First-principles data

The reaction Ge-O + HBr → Ge-Br + H-O of one molecule with one Ge-O bond in amorphous phase of GeO2 (at one 1.76 Å bond picked as typical, with the attacked Ge bonded to 4 O, and the leaving O to 2 Ge at an angle of 116° to the bond, with the molecule beside it, before it reacts) was studied in r2SCAN+rVV10 (remark: a learned potential made the glass), where its distance from the attacked Ge to the leaving O equals 1.77 Å, its distance from the attacked Ge to the molecule's Br equals 3.82 Å, its distance from the molecule's Br to the transferred H equals 1.44 Å and its distance from the leaving O to the transferred H equals 3.33 Å.